Simulation summary

## SiH2OH* → SiHOH* + H* on Ru(10-11)
harmonic transition-state theory on optB88-vdW//rev-vdW-DF2 results
remark: the same calculation in rev-vdW-DF2 missed its lab check on barriers; the barrier may be far too high, as the path may not begin at the reactant's lowest pose
log10 of the forward rate constant in s⁻¹ at 200 °C: 7.7
log10 of the forward rate constant in s⁻¹ at 300 °C: 8.6
log10 of the forward rate constant in s⁻¹ at 400 °C: 9.1
log10 of the reverse rate constant in s⁻¹ at 300 °C, per site at unit coverages: 6.0